First-principles data

## a-HfO<sub>2</sub> with a surface OH coverage of 6.7 per nm², reaction O-H* + HfCp2Cl2 → O-Hf(C5H5)2Cl* + HCl (HfCp2Cl2 = dichlorobis(cyclopentadienyl)hafnium) at a full inhibitor layer of (dimethylamino)trimethylsilane (bound by SiMe3(NMe2) + H* → SiC3H9* + C2H7N; 2.5 per nm²), cell footprint 1.19 nm², gas pressure set to 10 Pa
transition-state theory on optB88-vdW//r²SCAN+rVV10 results
remark: not checked against measurements; one patch of a glass that a learned potential made; with estimated vibrations
activation energy for reaction out of the adsorbed state from the Arrhenius equation at 250 °C: 1.79 eV
lg(k/s⁻¹) for the reaction starting from the adsorbed state, 250 °C: -3.8
log10 γ (γ = reaction probability per collision) at 250 °C: -15.5

## reactant complex of the gas-phase reaction CoCp(CO) + SiH3OH → CoH(OSiH3)Cp(CO), triplet; second reactant: a molecular model of a lone silanol, in its smallest model; surface modeled: silica
r²SCAN-D4//ωB97X-D3(BJ) results
remark: not checked against measurements
ΔH(298 K) relative to separated reactants: -28.4 kJ/mol

## reaction CpH* → (Cp)* + H* on Ni/Si-terminated NiSi(010) (axes b < a < c)
r²SCAN+rVV10//rev-vdW-DF2 results
remark: not checked against measurements
ΔE<sub>rxn</sub> (species adsorbed separately): -0.06 eV

## the fcc Cu(111) / about 10 Å of melt-quenched W2B / fcc Cu(111) junction, the lowest in energy of 3 small samples, listed from the bottom up, close-packed rows parallel, the two leads aligned
PBEsol results
remark: the same calculation in r2SCAN missed its lab check; a learned potential made the glass; the film has reacted with the leads
rigid work of separation at the weakest rigid cut: 3.24 J/m^2
work of separation with relaxation, at the weakest rigid cut: 3.20 J/m^2
W<sub>sep</sub> (rigid), lower Cu to W<sub>2</sub>B: 4.06 J/m^2
rigid W<sub>sep</sub> at the W<sub>2</sub>B/upper Cu interface: 3.88 J/m^2

## gas-phase reaction ZrF4(thf) → ZrF4 + THF, thf: tetrahydrofuran
ωB97M-V//PBE0-D3(BJ) results
remark: not checked against measurements
DH_298 (bond dissociation enthalpy): 94.3 kJ/mol
reaction Gibbs free energy at 298 K and 1 bar: 52 kJ/mol
reaction Gibbs free energy at 500 K and 1 bar: 21 kJ/mol
reaction Gibbs free energy at 700 K and 1 bar: -9 kJ/mol

## interstitially incorporated Ru in amorphous Ta<sub>3</sub>N<sub>5</sub>, charge q = +4, E<sub>F</sub> − E<sub>VBM</sub> = E<sub>g</sub>/2, mean of the per-cell minimum-energy sites
HSE06 on r²SCAN geometries results
remark: not checked against measurements; a learned potential made the glass; the glass settled further in some cells
solution energy referenced to the isolated Ru atom: -5.78 eV

## initially clean rutile TiO<sub>2</sub>(110) with 1.7 adsorbed HBr molecules per nm², surface unit cell of 1.15 nm²
r²SCAN+rVV10 results
remark: from a provisional projection; sensitive to the slab's thickness
initial mean ICOHP of intact O–Ti backbonds, surface O later bonded to 1 added H: -6.06 eV
average O-Ti back-bond ICOHP after surface modification (unbroken bonds, surface O with 1 added H): -3.73 eV

## WS<sub>2</sub> (2H polytype, P63/mmc) containing 5.7×10²⁰ Nb atoms per cm³ on 3.12% of its W lattice sites, periodically doped bulk layered solid, neutral dopants, cell held at the pristine r2SCAN+rVV10 size and shape, no spin-orbit interaction
TASK on r²SCAN+rVV10 geometries results
remark: not checked against measurements
depth of the Fermi level below the VBM: 0.339 eV
E<sub>CBM</sub> − E<sub>F</sub>: 1.668 eV